tetragonal Al4Au4ZrBa in P4mm, #99 by DFT (LDA) (remark: doubtful: it includes the strain energy of another functional's geometry) => formation enthalpy -0.56 eV per atom
MoHfSiN in R3m by DFT-PBEsol => formation enthalpy -0.69 eV per atom
Co4NiPtCu2 in P2/m by DFT (LDA) => formation enthalpy 0.12 eV per atom
tetragonal ordered Ge0.5Si0.5S2 in I-4, #82 by WC => formation enthalpy -0.50 eV per atom
tetragonal MoTi2ZrN4 in P4/mmm, #123 by DFT-PBEsol => formation enthalpy -1.50 eV per atom
PdNiSi4 in R-3m by r²SCAN+rVV10 => formation enthalpy -0.23 eV per atom
rhombohedral Zn3Mg4O7 in R-3m, #166, R-3m chemical order, 43% hetero-pairs by vdW-DF2 (remark: doubtful: it includes the strain energy of another functional's geometry) => formation enthalpy -2.47 eV per atom
monoclinic GaIr4Ta2Sr2 in C2/m, #12 by DFT-r2SCAN (remark: doubtful: it includes the strain energy of another functional's geometry) => formation enthalpy -0.56 eV per atom